Simulation summary

intermetallic TiNbCo4 (F-43m, No. 216) by r2SCAN → magnetic moment 0.88 μB per atom
cadmium tungsten vanadium nitride (Cd2WVN4) (P-6m2, No. 187) by AM05 → magnetic moment 0.04 μB per atom
intermetallic MgTaIr2 (P4/mmm, No. 123) by r2SCAN → reflectance at 589 nm 46.52 %, refractive index at 589 nm 4.225, extinction coefficient at 589 nm 2.075, refractive index at 193 nm 1.563, extinction coefficient at 193 nm 2.643
MgSnCSe (Amm2, No. 38) by r2SCAN (remark: doubtful: the gap is so narrow that the bands may be crossed or inverted) → calculated band gap 0.10 eV
intermetallic CsRb3Cu2Sn2 (Pm, No. 6), +0.5% biaxial strain in the (010) plane by PBEsol → longest distance from Sn to its first shell of neighbours 2.497 Å, strain normal to the (010) plane -0.255 %
TiS2, sheet by r²SCAN+SOC → calculated band gap 0.32 eV
hafnium titanium nickel silicide (HfTiNi2Si2) (R3m, No. 160), -1% biaxial strain in the (0001) plane by TM → volume 14.6 Å³ per atom
Hf4O (Pm-3m) by r2SCAN → formation energy -1.15 eV per atom
MgZnAg4Si2S8 (Amm2, No. 38) by HSE06 → calculated band gap 2.44 eV
C27H20OSe2 (P-1, No. 2) by r²SCAN+D3(BJ) (remark: doubtful: the cell isn't fully relaxed) → formation energy -0.03 eV per atom
C20H20AsF6O4S12 (P-1, No. 2), at 2 GPa by rVV10 → density of states within about 0.4 eV of the Fermi level 0.067 states/eV per atom
KRhGeS4 (Imma, No. 74) by PBEsol → electron effective mass 0.82 electron masses
pseudobrookite Sc2TiO5, +1.6% biaxial strain in the (001) plane by PBEsol → electron effective mass 3.57 electron masses
HfNI (P4/nmm, No. 129) by rev-vdW-DF2 → formation energy -1.61 eV per atom
SnSiO4 (P312, No. 149), -1.5% biaxial strain in the (0001) plane by vdW-DF-cx (remark: doubtful: the cell's symmetry or starting geometry may have kept it from a lower structure) → calculated band gap 2.09 eV
MnRh (Pm-3m) by PET-OMat-S (machine-learned potential) → formation energy -0.22 eV per atom
Sr2NiO2Cl2 (I4/mmm, No. 139), spins alternating (110) planes by r2SCAN → density of states within about 0.4 eV of the Fermi level 0.488 states/eV per atom, largest spin moment on one atom 0.000 μB
LaAlP2O6 (R-3m, No. 166), at 5 GPa by r2SCAN → calculated smallest direct gap 3.404 eV
intermetallic Ag5In3 (C2/m, No. 12) by HSE06 → calculated band gap 0.00 eV
Cu4ZnCdGe2S2Se6 (Cm, No. 8), at 4.5 GPa by LDA → calculated smallest direct gap 0.157 eV
Sc6PAs5 (C2/m) by PBEsol → volume 19.6 Å³ per atom
intermetallic Sr3Mg3In2Ga (P-62m, No. 189) by PBEsol → bulk modulus 34 GPa
sodium silver oxide (NaAgO2) (Pmmm, No. 47) by TPSS → electron effective mass 0.61 electron masses
intermetallic WRh3 (P63/mmc, No. 194) by WC (remark: doubtful: it includes the strain energy of another functional's geometry) → formation energy -0.30 eV per atom